crystal, case, theory, remark, electric quadrupole coupling constant C_Q of the O-17 nucleus [MHz]
a-InGaZnO4 (cooling rate 270 K/ps), "O atom (bonded to 1 In, 1 Ga and 1 Zn; 2.89 Å from the defect) at an O vacancy holding two H (charge 0; as two H on metals; the missing O was bonded to 1 In, 1 Ga and 2 Zn; nearest metals Ga at 1.8 Å, Zn at 2.0 Å, In at 2.2 Å, Zn at 2.3 Å and In at 3.6 Å)", LAK on r²SCAN geometries, such values missed their lab check; a learned potential made the glass, 5.10